First-principles data

silanol-terminated SiO$_{2}$(101) in the α-cristobalite structure, α$_{OH}$ = 4.9 OH/nm² (single silanols only), reaction O-H* + AlEt3 → O-AlEt2* + C2H6 (first ligand exchange), 1.63 nm² surface cell by HSE06-D3(BJ)//r2SCAN+rVV10 (remark: r2SCAN+rVV10 missed its lab check on barriers) -> ΔE‡ (from the adsorbed state) 0.56 eV, ΔE$_{TS}$ with reactants at infinite separation as reference -0.80 eV, barrier for the back reaction of the adsorbed products 1.72 eV
H-covered Si(001)-2×1, reaction SnCl4(g) + H* → SnCl3* + HCl(g) (exchange with a surface group; the two bonds swap partners) at a surface Ge atom next to Si, 2.36 nm² cell by rev-vdW-DF2//r2SCAN+rVV10 (remark: not checked against measurements; a lower path may exist) -> ΔE‡ (from the adsorbed state) 1.11 eV, ΔE$_{TS}$ with reactants at infinite separation as reference 0.75 eV, barrier for the back reaction of the adsorbed products 1.62 eV, max(E$_{j}$ − E$_{i}$) over all states i and later states j of the reaction path, including the desorbed state 1.11 eV
Si(100)-(2×1), with one Cl on each dimer atom, etch step (*Si)SiCl3 → *SiCl + SiCl2(g) (SiCl2 leaving; once the site has reacted with 2 Cl2), 1.18 nm² cell by r2SCAN+rVV10 (remark: this method missed its lab check on barriers; includes the strain of a crowded layer) -> E$_{act}$ 0.91 eV, E$_{TS}$ − E$_{products}$(ads) 0.25 eV, largest cumulative energy rise from any state to a later one on the reaction and desorption pathway 0.91 eV
β-Si3N4(0001) with 6.0 OH and 6.0 NH per nm², reaction O-H* + Mo(NtBu)2(NMe2)2 → O-Mo(NtBu)(NHtBu)(NMe2)2* (Mo(NtBu)2(NMe2)2 = bis(tert-butylimido)bis(dimethylamido)molybdenum), 1.50 nm² cell by r2SCAN+rVV10 (remark: this method missed its lab check on barriers; a lower path may exist; the slab has a lower form) -> barrier height measured from the adsorbed state 0.54 eV, ΔE‡ relative to the separated reactants -0.57 eV
HfO$_{2}$ glass, reaction Hf-O + H2O → Hf-OH + H-O of one molecule with one Hf-O bond, for the bond with the lowest-energy transition state found by PBE0-D3(BJ) on r2SCAN+rVV10 geometries (remark: barely checked against measurements; a learned potential made the glass; probably about 0.2 eV too low, to judge by coupled cluster on molecules; the search is unsure in glasses with a metal; the molecule may have easier ways to react; the attacked bond doesn't fully break) -> E$_{act}$ with respect to the molecule's most favorable state next to the bond 0.20 eV
Ge(100)-(2×1) with 0.5 ML OH and 0.5 ML H, one of each per dimer, every OH on the same side of the dimer row, reaction O-H* + BCl3 → O-BCl2* + HCl (first ligand exchange), 1.28 nm² surface cell by rev-vdW-DF2//r2SCAN+rVV10 (remark: r2SCAN+rVV10 missed its lab check on barriers) -> ΔE‡ (from the adsorbed state) 0.88 eV, ΔE$_{TS}$ with reactants at infinite separation as reference -0.48 eV, barrier for the back reaction of the adsorbed products 0.47 eV
H/Si(001)-(2×1) (H on the remaining sites, one C at the other end of the first atom's dimer), reaction Cl* + H* → HCl(g) (recombinative desorption) at neighbouring atoms of two dimers in one row (Si-Cl and Si-H), 2.36 nm² surface cell by HSE06-D3(BJ)//r2SCAN+rVV10 (remark: r2SCAN+rVV10 missed its lab check on barriers; a state with two lone dangling bonds may have a lower, spin-polarized form; the saddle may be that of another motion) -> E$_{act}$ 3.18 eV, barrier for the back reaction of the adsorbed products 0.07 eV, max(E$_{j}$ − E$_{i}$) over all states i and later states j of the reaction path, including the desorbed state 3.32 eV